uncovered (0001) face of ruthenium, surface Ru atom (bonded to 9 Ru, and to Si of the adsorbate; level with the adsorbate-free surface's top heavy atom) beside reacted SiH3 (split into SiH (on Ru) and 2 × H (on Ru)), surface coverage 0.99 nm⁻²; r2SCAN on r2SCAN+rVV10 geometries (remark: other products may be lower); Bader effective charge of ruthenium in the ground state -0.26 e; Ru Bader charge (core-hole state, incl. hole charge) -0.53 e